DFT results

Ba-doped SrTiO₃ perovskite (1 Ba replacing Sr per 8 f.u.) (stress-free) was studied in DFT-PBEsol (remark: not checked against measurements), where its excess energy over a mechanical mixture of 0.875 perovskite SrTiO₃ and 0.125 perovskite BaTiO₃ equals 11.4 meV per formula unit.